{"formula": "intermetallic Y3Ir2Cu", "sg": "P4/mmm, tetragonal", "xc": "BLYP", "remark": "doubtful", "D(E) averaged from about 0.2 eV below to about 0.2 eV above E_F [states/eV per atom]": 0.641}
{"formula": "Y3Sc2AlN6", "sg": "C2/m", "xc": "PBEsol", "volume [Å³/atom]": 12}
{"formula": "Cs2ThIBr5", "sg": "Cm, monoclinic", "xc": "PET-OMat-S (machine-learned potential)", "formation energy per atom [eV atom⁻¹]": -1.9}
{"formula": "ordered BCl0.5Br2.5", "sg": "Pm, monoclinic", "case": "at 2 GPa", "xc": "vdW-DF", "volume [Å³/atom]": 28}
{"formula": "Y2SeS", "sg": "R3m", "xc": "PBEsol", "lowest optical phonon frequency at Γ (imaginary shown as negative) [cm-1]": 143.2}
{"formula": "AgAuAlAsS4", "sg": "P1, triclinic", "xc": "HSE06", "remark": "doubtful: it relaxed to a cell whose proportions differ from the given one's by over 8%", "harmonic average of the effective mass of holes over crystal directions [m₀]": 1.343, "shear modulus (VRH average) [GPa]": 10.43, "aggregate Young's modulus Y (VRH) [GPa]": 26.62, "highest phonon frequency at q = 0 for the cell used in the calculation [cm-1]": 509.4, "Poisson's ratio (Hill)": 0.277, "longitudinal acoustic velocity (polycrystalline average) [km/s]": 2.665}
{"formula": "intermetallic NbWAu2", "sg": "Pmmm, orthorhombic", "case": "on the lattice of NbWIr2", "xc": "PBEsol", "D(E) averaged from about 0.2 eV below to about 0.2 eV above E_F [states/eV per atom]": 0.941, "average electron speed at the Fermi level [10⁵ m/s]": 3.834, "bulk resistivity × MFP, directional mean [10⁻¹⁶ Ω m²]": 6.880}
{"formula": "ordered Cd0.5Zn0.5Te", "sg": "R3m, rhombohedral", "case": "+2.25% shear strain between [1-100] and [0001]", "xc": "bond-order (force field)", "energy difference ΔE with respect to the unstrained lattice [meV/atom]": 1.011, "σ_shear [GPa]": 0.464}